Simulation summary

crystal	symmetry	system	method	formation energy from the elements [eV atom⁻¹]
PtSi2	Cmce	non-spin-polarized	r2SCAN	-0.4
Rh3Bi3O11	Pn-3	-	r2SCAN	-1.1
GaIn2ScSr2O8	Pmc21	non-spin-polarized	r2SCAN	-2.6
VMg3O2N2	R-3m	-	r2SCAN	-2.1
PbPtSe3	P21/m	-	r2SCAN+rVV10	-0.4
LaThSbTe	R3m	-	r2SCAN+rVV10	-1.4
Co2AlSi2	P-4c2	-	r2SCAN	-0.2
CaC6	P6/mmm	-	r2SCAN	-0.1